We ran r2SCAN+rVV10 on tetragonal YTe5 (P4/nmm) and found that its heat of formation is -0.7 eV per atom.

When cubic La4Pt3 (I-43d) is calculated with PBEsol, the mean linear thermal expansion coefficient at room temperature (full QHA, PBEsol) is 13.5 ×10⁻⁶ K⁻¹ and the PBEsol share of the thermal expansion from γ > 0 modes offset by γ < 0 modes at room temperature is 0.0 %.

When tetragonal Pd2Hg2In (P4/mbm) is calculated with r2SCAN, the volume per atom is 19 Å³ per atom.

We ran HSE06 on monoclinic Te4IBr (C2/m) and found that its computed lowest direct bandgap is 0.73 eV.